Simulation summary

[r2SCAN-D4/SMD//B3LYP-D4] oxidation of the Si–C bond of the SiC or SiCO cluster model Si(OH)F2–CH2SiH3 by CH₃C(O)OOH (aq), 3 further explicit waters, etchant at 1 mol/L, multistep oxidation (remark: this method missed its lab check; in ωB97M-V/SMD it lies below a neighboring minimum, so is no barrier from that side): Gibbs free energy of the first transition state (Si-O bond formation and H transfer) relative to the separated reactants at 25 °C = 39.6 kJ mol⁻¹
[r2SCAN+rVV10] tetragonal (P42/nmc) phase of HfO2 doped with La on 6.25% of cation sites, with 1.56% of the O sites vacant for charge compensation, clamped to the polar phase's (001) plane at 0% biaxial strain, in its own lowest orientation, one quasi-random Hf30La2O63 cell (remark: not checked against measurements; the tetragonal cell is distorted, and is tetragonal only on average): mean high-frequency relative permittivity = 4.71
[r2SCAN+rVV10] amorphous-phase As2Se3, reaction Se-Se + H2O → Se-OH + H-Se of one molecule with one Se-Se bond, at one 2.37 Å bond picked as typical, with the attacked Se bonded to 1 Se and 1 As, and the leaving Se to 1 Se and 1 As at an angle of 101° to the bond (remark: not checked against measurements; a learned potential made the glass): pre-reaction complex (PRC) formation energy from the free gas molecule and the empty glass host = -0.30 eV
[RPBE//rev-vdW-DF2] surface reaction HCHO_ads → CH2_ads + O_ads on Rh(111) with 6.0 × 10¹⁴ cm⁻² of preadsorbed Cl, 1.01 nm² cell: transition-state energy relative to the adsorbed reactant = 1.51 eV, reverse reaction barrier with respect to separately adsorbed products = 1.15 eV, ETS − E(gas-phase reactant) = 1.53 eV, TS energy shift, covered minus clean surface, gas-referenced = 0.75 eV
[HSE06//r2SCAN+rVV10] hexagonal 4H-SiC(11-20), initially bare, with F adsorbed at 14.9 per nm², removal of one surface atom as CF4(g), 1.07 nm² cell (remark: not checked against measurements; a rebuilt layer, which a real surface needn't reach; an upper bound): energy required for removal at the least strongly held site found, any ligands being taken from the surface = 5.77 eV
[r²SCAN] amorphous mixed oxide of indium, gallium and zinc in the atomic proportions 1:4:1, O atom (bonded to 2 Ga and 1 Zn; to 3 Ga without the defect; 2.52 Å from the defect) at interstitial H (charge -1; as a hydroxyl; nearest metals Ga at 2.4 Å, Ga at 2.4 Å, Ga at 2.5 Å, In at 2.6 Å and Ga at 2.8 Å) (remark: not checked against measurements; a learned potential made the glass; metals trap two of the electrons, and in HSE06 such forms are almost never as stable as charge +1; includes a lasting rearrangement of the glass; without the cell's charged background, about 0.2 eV higher per unit of positive charge; with the core hole its sign may differ): O 1s XPS binding energy shift (initial-state approximation) referenced to the mean of all O sites in the defect-free film = -0.76 eV, ΔEB(O 1s, initial state) with respect to the same site in the defect-free cell = -0.45 eV
[LAK with a full core hole on r2SCAN geometries] amorphous oxide of In and Ga in the atomic ratio 1:5, O atom (neighbours Ga at 1.82 Å (which has 4 O), Ga at 1.92 Å (5 O), Ga at 2.02 Å (5 O)), defect-free, quenched sample 8, 1 eV broadening, energy scale calibrated to ZnO's measured peak (remark: such values missed their lab check; a learned potential made the glass): O K-edge onset energy (σ = 0.25 Mb) = 532.51 eV, E_centroid (O K-edge XAS, 528–548 eV) = 539.04 eV, oxygen K-edge absorption peak energy (1st of 3 peaks) = 534.2 eV, energy position of oxygen K-edge XANES peak 2 of 3 = 539.8 eV, position of the 3rd of 3 oxygen K-edge X-ray absorption peaks = 546.4 eV
[RPBE on rescaled r2SCAN geometries] NiSi (No. 62), defect pair formed by two off-centre C-on-Ni substitutionals, MnP type structure, 96-site supercell, 3.23 Å apart, on lattice sites 3.34 Å apart, sharing 1 host neighbour, each C beside 4 Si and 1 Ni (remark: not checked against measurements; may include binding to the vacancy beside C; the interaction reaches far, so further shells and periodic images may matter): E_bind (> 0 attractive, < 0 repulsive) = -0.050 eV
[r²SCAN] CoSi2 (No. 225), Al on Si's site near Si on Co's site: relaxation volume V_rel calculated with a supercell of 192 lattice sites = 10.2 Å3, d_min(defect–Co) = 2.33 Å, Bader charge of the Al defect atom = 2.18 e
[PBEsol on HSE06 geometries] A-La2O3, vacancy–F complex (Va_O–F_O), charge -2, spin 3/2, on the O site with 6 La at a mean 2.73 Å and the O site with 4 La at a mean 2.39 Å, about Cs symmetry, nucleus: F with 6 La at 2.64 to 2.96 Å and 1 O at 2.97 Å, part of the defect, 2.91 Å from the atom with the most spin (remark: the ground state is unsure): Voronoi atomic spin population ρ = 0.064 electrons
[CCSD(T)//ωB97X-D3(BJ)] the gas-phase dissociative ionization e⁻ + CuCl(C2Me2) → CuCl⁺ + MeC≡CMe + 2 e⁻, C2Me2: 2-butyne (remark: not checked against measurements): reaction threshold energy from thermochemistry at 0 K = 12.08 eV
[r²SCAN] HfZrO4 (No. 7), H–Ti complex (H_i–Ti_Hf), polar orthorhombic phase, Hf and Zr in alternate (001) planes, charge +1: atoms-in-molecules (AIM) charge of one oxygen atom 4.8 Å from the defect's center = -1.34 e
[r2SCAN+rVV10] a 4-atom Ag cluster on monolayer MoSe2, lowest form found, unreacted with the surface (remark: this method missed its lab check; the program warned about an electronic state): detachment energy of one atom to an isolated adatom = 1.33 eV
[HSE] zinc-blende GaAs (F-43m), C on As's site next to a vacancy of As, net spin 0 μB at charge +2 and 1 μB at charge +1 (remark: one charge is never the lowest (negative U)): offset ΔQ of the potential energy curve minima for charge states +2 and +1 = 5.56 amu^½ Å, largest atomic displacement between the +2 and +1 charge states = 0.55 Å
[r2SCAN-D4//ωB97X-D3(BJ)] gas-phase reaction IrHF5 + H2 → IrH2F4 + HF (remark: the same calculation in ωB97M-V missed its lab check on activation energies; one step's saddle wasn't found in DFT; a far lower saddle may exist; strong spin-orbit coupling is left out): enthalpy of TS 1 of 2 at 298 K relative to the separated reactants, doublet surface = 174.5 kJ mol⁻¹
[PBE0-D3(BJ)/SMD//B3LYP-D4] reaction of H3PO4 with ZrF3–OZr(OH)3 (model compound for ZrO2) that cleaves the Zr–O linkage in aqueous solution, 3 further explicit waters, etchant at 1 mol/L, a path on which the metal first binds the new group (remark: this method missed its lab check; the change with temperature is unreliable; the metal has fewer neighbors than in many solids, so may react far more easily than its film; the metal may hold too few waters; ωB97M-V's barriers on metals are below measured ones; forms with a further bridge, which can be much lower, were left out): base-10 logarithm of the per-bond Eyring rate in s⁻¹ at 80 °C and an etchant concentration of 1 mol L⁻¹ = 5.6, base-10 logarithm of the per-bond Eyring rate in s⁻¹ at 160 °C and an etchant concentration of 1 mol L⁻¹ = 7.1
[RPBE + transition-state theory with a kT/h prefactor] Ge_2Si≡Ge• near SiO2 on relaxed Si0.25Ge0.75(001), 0.5 Å into the Si0.25Ge0.75 from interface 2, total charge 0, reaction: Ge• + HCl → Ge-Cl + H (remark: one path at one site in one model; the released atom ends up bonded, not free; more than one step, with one saddle converged; not checked against measurements): base-10 logarithm of the reverse rate constant (s⁻¹) including zero-point energy at 125 °C = 1.7, base-10 logarithm of the reverse rate constant (s⁻¹) including zero-point energy at 400 °C = 6.5
[RPBE on r2SCAN geometries] PtAl2 (No. 225), W diffusing by the vacancy mechanism, on Al's site, paired with a vacancy of Al (remark: not checked against measurements): vacancy–solute binding energy, positive for attraction = 0.00 eV
[LAK on r2SCAN geometries] amorphous mixed oxide of indium, gallium and zinc in the atomic proportions 5:1:6, Zn atom (bonded to 4 O; to 5 O without the defect; 3.69 Å from the defect) at an O vacancy holding one H (charge +1; as H on metal; the missing O was bonded to 4 Zn; nearest metals Zn at 1.9 Å, Zn at 1.9 Å, Zn at 1.9 Å, Zn at 2.2 Å and Ga at 3.4 Å) (remark: such values missed their lab check; a learned potential made the glass): ⁶⁷Zn quadrupole coupling C_Q (eQV_zz/h) = -15.3 MHz
[HSE] V_O+NH near the interface of amorphous HfO2 on amorphous InGaZn4O7, 0.6 Å into the amorphous InGaZn4O7 from interface 1 (remark: one site in one model; a metastable level; the glass itself may hold the carrier; the passivant doesn't stay bonded at the defect; includes a wider rearrangement of the stack; an unsure charge correction; its depth differs with its charge; this method missed its lab check): defect level (+6/+5) above EV of a-InGaZn4O7 = 2.07 eV
[r2SCAN+rVV10] regular Si-O bond near the interface of an orthorhombic Hf0.5Zr0.5O2(100) film on amorphous SiO2, 0.6 Å into the amorphous SiO2 from interface 1, total charge 0, reaction: Si-O + HCl → Si-Cl + H-O (remark: one path at one site in one model; not checked against measurements): ΔE‡ (forward) = 2.96 eV, reverse energy barrier = 2.00 eV, reaction energy, ΔE = 0.96 eV
[HSE06 on r2SCAN+rVV10 geometries] antipolar ZrO2 (Pbca, No. 61) with 3.12% N occupancy of the anion positions and 1.56% of the O positions unoccupied to compensate, clamped to the polar phase's (111) plane at +2% biaxial strain, in its own lowest orientation, Zr32O61N2 cell (remark: not checked against measurements): ΔE relative to the polar Pca2_1 film = 2.7 meV per formula unit
[HSE] silicon dangling bond back-bonded to three nitrogen atoms near the interface of Si3N4 with the (1-100) surface of GaN, 4.5 Å into the amorphous Si3N4 from interface 1 (remark: one site in one model; one charge is only metastable; this method missed its lab check; includes rebonding): total mass-weighted displacement, +1/-1 = 8.1 amu^½ Å
[PBEsol on r2SCAN geometries] Bi interstitial in a-MoN, relaxed from the largest voids, mean over sites (remark: the same calculation in r2SCAN missed its lab check; a learned potential made the glass; the glass settled further at some sites; single hops understate the barrier to diffusion): activation energy of the lowest-barrier elementary jump = 2.02 eV, saddle-point solution energy of the lowest-barrier hop vs. bulk Bi = 3.70 eV
[r2SCAN+rVV10] bare surface of noncrystalline Al2O3, etch step (*Cl)(*O)(*OH)2AlCl2 → the surface without it + AlCl3(g) (AlCl3 leaving; once the site has reacted with 3 HCl), at the Al that starts bonded to O at 1.87, O at 1.94, O at 1.99, Cl at 2.25, Cl at 2.35 and Cl at 2.43 Å, whose 1.94 Å bond breaks, whose 1.87 Å bond breaks, whose 1.99 Å bond breaks, 1.11 nm² cell (remark: not checked against measurements; it's only for a move to another site; one patch of a glass that a learned potential made): energy of reaction to the adsorbed products, before desorption = 0.22 eV
[DFT-LDA] Na/Y co-doped zinc-blende ZnO (16.7% Na and 16.7% Y, as fractions of cation sites), stress-free, one quasi-random Zn32Na8Y8O48 cell (remark: not checked against measurements): cell parameter a = 4.648 Å
[RPBE ΔSCF on r2SCAN+rVV10 geometries] clean Pt(111), surface Pt atom (bonded to 9 Pt, and to O of the adsorbate; level with the adsorbate-free surface's top heavy atom) beside intact adsorbed acetylacetone (enol), coverage 0.94 per nm² (remark: its lab check passed, but had no case like this): BE(Pt 4f7/2) relative to the Fermi edge with single-line experimental calibration = 71.23 eV, Pt 4f7/2 core-level shift with respect to the substrate line = 0.17 eV
[r2SCAN+rVV10 on rev-vdW-DF2 geometries] clean Cu(100), ordered monolayer of the alcohol C18H38O (R-OH → RO* + ½ H2, R = octadecyl), 5.26 molecules per nm², 2 per cell (remark: this kind of calculation missed its lab check; such changes were mostly too negative): work function change upon coating = -1.33 eV
[HSE06 on r2SCAN geometries] amorphous InGaZnO4 (cooled at 3 K/ps), Ga atom (with a share of the trapped electrons; neighbours O at 1.85, 1.93 and 2.03 Å; nearest metal Ga at 2.54 Å; 1.59 Å from the defect) at an O vacancy with one H 2.2 Å away (charge -1; as H on metal; the missing O was bonded to 2 Ga and 1 Zn; the metals nearest to the vacant site are Ga at 1.6 Å, Ga at 1.6 Å, Zn at 2.1 Å, Ga at 3.2 Å and Zn at 3.4 Å) (remark: such values missed their lab check; a learned potential made the glass; metals trap two of the electrons, and in HSE06 such forms are almost never as stable as charge +1): ⁷¹Ga QCC (C_Q) = -29.2 MHz, electric-field-gradient (EFG) asymmetry η = 0.54
[r²SCAN] diffusion of the interstitial C in bulk RuAl (remark: this method missed its lab check): migration barrier Em = 1.72 eV
[HISS] regular Sn-Al bond with added 2 H near the interface of amorphous Al2O3 on SnO(001), 0.7 Å into the SnO from interface 1 (remark: one site in one model; one charge is only metastable; the passivant doesn't stay bonded at the defect; the defect moves or rebonds away from this site; the same calculation in HSE06 missed its lab check): E(+2/0) − EV, with EV of SnO = 1.21 eV
[HSE06 at r2SCAN's lattice] monoclinic Ga2O3, Li–Be complex (Li_i–Be_Ga), charge 0, at a 4-fold site of Ga, Cs symmetry: average distance between the defect Be atom and 3 neighboring O atoms = 1.567 Å, length of the shortest Li–O bond at the defect center = 1.780 Å